Computed values

Crystal & Space group & Functional & Mean distance d$_{avg}$ of the 4 nearest atoms from the Na site [Å] \\
\hline
Na$_{2}$ZnSiSe$_{2}$S$_{2}$ & No. 5 & PBEsol & 2.884 \\
Na$_{2}$In$_{2}$TeSe$_{3}$ & No. 5 & r2SCAN & 2.948 \\
NaC$_{2}$S$_{2}$ & No. 12 & r2SCAN & 2.965 \\
Na$_{2}$CuGaF$_{6}$ & No. 12 & r2SCAN & 2.251 \\